Computed values

DFT-PBEsol gives CsCl-type TiRu (applied [001]–[110] shear of +6.75%) a D(E) averaged from about 0.2 eV below to about 0.2 eV above E$_{F}$ of 0.255 states/eV per atom, a mean magnitude of the group velocity on the Fermi surface of 7.277 10⁵ m/s, an E$_{strain}$ of 18.32 meV/atom and a τ$_{shear}$ of 6.252 GPa.